First-principles data

Formula, Theory, Remark, Result
CrMn deposited on amorphous hafnium oxide, r2SCAN with HSE06 band edges, a learned potential made the glass; doubtful, hole barrier 3.876 eV
TiW(100) [bcc (100)]/strontium selenide (100) interface, r2SCAN+rVV10, this method failed a lab check: work of separation, work of separation 1.15 J/m²
zirconium diselenide/tungsten diselenide van der Waals heterostructure, r2SCAN+rVV10, -, binding energy 15.54 meV/Å²; spacing 3.552 Å; interface dipole 0.095 eV
magnesium oxide (100)/Ba2PCl(10-14) interface, r2SCAN+rVV10, -, work of separation 0.45 J/m²; shortest distance across 2.82 Å; interface dipole 0.02 eV